Crystal; Symmetry; Method; Result
RbCsGeTe2Se; C2/m; r²SCAN+rVV10; "4p orbital population per Ge atom (occupied states) 2.4; 5s orbital population per Te atom (occupied states) 1.8; mean energy of the filled tellurium 5s states measured from the valence band edge -9.77 eV; 5p orbital population per Te atom (occupied states) 4.7; mean energy of the filled tellurium 5p states measured from the valence band edge -0.97 eV; 4p orbital population per Se atom (occupied states) 4.6"
InZn3Au4Ca2; P-4m2; r²SCAN; "5p orbital population per In atom (occupied states) 2.8; normalized first moment of the occupied In 5p projected density of states about E_F -3.14 eV"
SnRb2BrCl5; I4mm; r²SCAN+rVV10; "4p orbital population per Rb atom (occupied states) 6.0; mean energy of the filled rubidium 4p states measured from the valence band edge -8.79 eV; 5s orbital population per Sn atom (occupied states) 1.1; mean energy of the filled tin 5s states measured from the valence band edge -7.75 eV; 5p orbital population per Sn atom (occupied states) 1.8; 4p orbital population per Br atom (occupied states) 5.4"
CaYGa6; Pmm2; r²SCAN; "4d orbital population per Y atom (occupied states) 2.2; normalized first moment of the occupied Y 4d projected density of states about E_F -2.34 eV; 4s orbital population per Ga atom (occupied states) 1.1; normalized first moment of the occupied Ga 4s projected density of states about E_F -6.16 eV; 4p orbital population per Ga atom (occupied states) 2.1; normalized first moment of the occupied Ga 4p projected density of states about E_F -3.58 eV"
GaPd2Sc2; C2/c; r²SCAN; "4p orbital population per Ga atom (occupied states) 2.7; normalized first moment of the occupied Ga 4p projected density of states about E_F -2.57 eV"
Mn2SrCsI8; P-3; r²SCAN+U+rVV10; "5p orbital population per Cs atom (occupied states) 6.0; normalized first moment of the occupied Cs 5p projected density of states about E_F -7.59 eV; 3d orbital population per Mn atom (occupied states) 5.3; normalized first moment of the occupied Mn 3d projected density of states about E_F -3.63 eV; 5p orbital population per I atom (occupied states) 5.5; normalized first moment of the occupied I 5p projected density of states about E_F -1.41 eV"
YPt2Ge3; C2/m; r²SCAN; "4p orbital population per Ge atom (occupied states) 2.7; normalized first moment of the occupied Ge 4p projected density of states about E_F -3.89 eV"
Ga2IrY2; C2/m; r²SCAN; "4p orbital population per Ga atom (occupied states) 2.4; normalized first moment of the occupied Ga 4p projected density of states about E_F -2.33 eV"
Sr4Rh7P6; Im-3m; r²SCAN; "4d orbital population per Rh atom (occupied states) 8.4; normalized first moment of the occupied Rh 4d projected density of states about E_F -2.67 eV; 3p orbital population per P atom (occupied states) 3.8; normalized first moment of the occupied P 3p projected density of states about E_F -4.04 eV"
Al5Ga; P-3m1; r²SCAN; "4s orbital population per Ga atom (occupied states) 1.2; normalized first moment of the occupied Ga 4s projected density of states about E_F -5.67 eV; 4p orbital population per Ga atom (occupied states) 2.0; normalized first moment of the occupied Ga 4p projected density of states about E_F -4.67 eV; 3p orbital population per Al atom (occupied states) 2.0; normalized first moment of the occupied Al 3p projected density of states about E_F -4.60 eV"
CsLuTe3O8; R-3; r²SCAN; "5p orbital population per Cs atom (occupied states) 6.0; mean energy of the filled cesium 5p states measured from the valence band edge -6.36 eV; 5d orbital population per Lu atom (occupied states) 1.2; mean energy of the filled lutetium 5d states measured from the valence band edge -3.22 eV; 4f orbital population per Lu atom (occupied states) 14; mean energy of the filled lutetium 4f states measured from the valence band edge -2.06 eV"
RhY6S5; C2/m; r²SCAN; "4d orbital population per Y atom (occupied states) 2.1; 4d orbital population per Rh atom (occupied states) 8.4; normalized first moment of the occupied Rh 4d projected density of states about E_F -2.55 eV; 3p orbital population per S atom (occupied states) 4.7; normalized first moment of the occupied S 3p projected density of states about E_F -5.09 eV"
CaY2S4; Cmcm; r²SCAN; "4d orbital population per Y atom (occupied states) 1.7; 3p orbital population per S atom (occupied states) 4.9; mean energy of the filled sulfur 3p states measured from the valence band edge -1.84 eV"
Ru5La2B4; Fmmm; r²SCAN; "2p orbital population per B atom (occupied states) 2.3; normalized first moment of the occupied B 2p projected density of states about E_F -3.47 eV"
SnZnKRb; P21/m; r²SCAN; "5s orbital population per Sn atom (occupied states) 1.7; mean energy of the filled tin 5s states measured from the valence band edge -6.51 eV; 5p orbital population per Sn atom (occupied states) 4.0; mean energy of the filled tin 5p states measured from the valence band edge -1.14 eV"
Sr2N2Br; C2/c; r²SCAN; "2p orbital population per N atom (occupied states) 4.0; mean energy of the filled nitrogen 2p states measured from the valence band edge -4.45 eV; 4p orbital population per Br atom (occupied states) 5.7; mean energy of the filled bromine 4p states measured from the valence band edge -5.25 eV"